{"compound": "CsRh2As2", "space_group": "I4/mmm", "method": "r2SCAN", "mean screening shift of Rh 3d5/2 [eV]": 0.25}
{"compound": "CaRh₂B₂", "space_group": "Fddd, no. 70", "system": "element: Rh", "method": "r2SCAN", "mean screening shift of Rh 3d5/2 [eV]": 0.54}
{"compound": "ThRhP", "space_group": "P6₃/mmc, no. 194", "system": "element: Rh", "method": "r2SCAN", "mean screening shift of Rh 3d5/2 [eV]": 0.51}